{"compound": "intermetallic RhIn", "space_group": "C2/m, no. 12", "method": "r2SCAN meta-GGA", "remark": "doubtful: two programs disagree under PBEsol", "density [g/cm3]": 10.62}
{"compound": "intermetallic Co₆PdRu", "space_group": "Pmm2, no. 25", "method": "DFT (PBEsol)", "density [g/cm3]": 10.20, "average nearest-neighbor distance ⟨dNN⟩ [Å]": 2.444, "a [Å]": 2.539, "lattice parameter b [Å]": 8.057, "lattice parameter c [Å]": 4.468, "average Ru-site bond length (12 nearest neighbors) [Å]": 2.564}
{"compound": "scandium molybdenum boride (ScMo₂B₆)", "space_group": "P6/mmm, no. 191", "method": "r2SCAN meta-GGA", "density [g/cm3]": 6.202, "average nearest-neighbor distance ⟨dNN⟩ [Å]": 1.984, "a [Å]": 5.305, "lattice parameter c [Å]": 6.628, "average Mo-site bond length (12 nearest neighbors) [Å]": 2.415}
{"compound": "tantalum silver telluride (Ta₂AgTe₄)", "space_group": "P3m1, no. 156", "method": "r²SCAN+rVV10", "density [g/cm3]": 8.955, "average nearest-neighbor distance ⟨dNN⟩ [Å]": 2.758, "a [Å]": 3.731, "lattice parameter c [Å]": 15.08, "average Ta-site bond length (6 nearest neighbors) [Å]": 2.794}